Ca2Pt3Si [R-3m] | MACE-MPA-0 (machine-learned potential) | energy of formation: -1.00 eV/atom
ClGeH3 [No. 36], at 4 GPa | r2SCAN+D3(BJ) (remark: without LO-TO splitting) | top optical phonon: 2296 cm-1
CV [No. 63], on the lattice of VB | hybrid DFT (HSE06) | density of states within about 0.2 eV of the Fermi level: 0.482 states/eV per atom | mean Fermi velocity: 5.616 10⁵ m/s
AlCaGaZn2 [No. 44] | DFT (r2SCAN) | electron-phonon coupling constant λ: 0.399 | electrons' mean free path at 300 K: 10.58 nm